Computed values

derived from perturbation theory for the dielectric response (r2SCAN) run on SbAsTe3 (#12) finished: largest principal refractive index = 6.68, mean Born charge of Sb = 6.46 e
DFT-r2SCAN run on BaLa2O2 (#139), (107) surface finished: surface energy = 0.49 J/m²